crystal & space group & case & theory & defect formation energy [eV] \\
\hline
HfLuLi$_2$N$_3$ & R3m, rhombohedral & V$_\text{N}^{0}$ defect, N-rich & DFT-r2SCAN & 4.24 \\